DFT results

Q: What does r2SCAN+rVV10 give for a (10-13)-oriented GeAsTe3 surface (P-31m, trigonal) (terminated by Te over Te, half a layer of Ge, Te, As, Te and Te)?
A: The surface energy σ is 0.3 J/m^2.

Task: estimate the r2SCAN+rVV10 with HSE06 band edges result for the Li_Mg defect in Bi2Mg2Ca (P-3m1, trigonal) (at the allowed chemical potentials that minimize its formation energy).
Answer: E_form (E_F at midgap) -0.26 eV

Task: estimate the r2SCAN result for a (301)-oriented surface of kyawthuite (BiSbO4) (C2/c, monoclinic) (terminated by BiSbO4 over BiSbO4).
Answer: Bi surface-atom displacement along the outward normal, referenced to the slab center -0.17 angstrom and Sb surface-atom displacement along the outward normal, referenced to the slab center -0.12 angstrom

Q: What does r2SCAN give for a (110)-oriented Y5Ge4 surface (Cmce, orthorhombic) (terminated by half a layer of Y over Y and Ge)?
A: The mean in-plane tensile surface stress is 1.6 N/m.

Q: What does r2SCAN with HSE06 band edges give for the Ni_Mg defect in ZnMg2SeS2 (Cmc2_1, orthorhombic)?
A: The full width at half maximum of the emission band at 300 K for hole capture at charge -1 is 0.31 eV.

Task: estimate the r2SCAN result for an isolated Hf solute atom in L10 IrMn (remark: it replaces Mn).
Answer: ΔH_soln (at solute saturation) 0.78 eV and volume change ΔV 9.6 Å³ per solute atom

Q: What does r2SCAN give for a random mixed crystal of CaSnxRh1−xO3 (x = 0.5) (Pnma, orthorhombic)?
A: The energy of mixing is 25.7 meV/atom, the regular-solution coefficient of the mixing energy is 0.514 eV per shared site, the net magnetic spin moment μ_spin is 0.10 Bohr magnetons per atom, the density ρ is 5.58 g/cm³ and the unit-cell volume increase over the Vegard value is 0.3 %.

Q: What does r2SCAN with HSE06 band edges give for the Cu_V defect in ilmenite-type VCuO3 (R-3, rhombohedral) (at the allowed chemical potentials that minimize its formation energy) (remark: further charges may be stable)?
A: The E_form (E_F at midgap) is 1.69 eV.

Task: estimate the HSE06 result for W on Hf's site next to interstitial H in monoclinic HfO2 (P21/c) (remark: some electrons of W_Hf–H_i(-2) may be the host's own).
Answer: binding energy E_b ((W_Hf-H_i)′′ from W_Hf′ + H_i′, positive means attraction) -0.02 eV

Task: estimate the HSE06 result for a random alloy of TiO1.875Se0.125 (Pbca).
Answer: calculated band-gap energy 2.2 eV

Q: What does r2SCAN give for a (10-10)-oriented Ta6Mg3O11 surface (P-3m1, trigonal) (terminated by half a layer of O over MgO)?
A: The calculated surface gap is 0.67 eV.

Task: estimate the r2SCAN result for RhSc6Te2 (P-62m, hexagonal).
Answer: D(E_F) with spin-orbit interaction 0.91 per eV per atom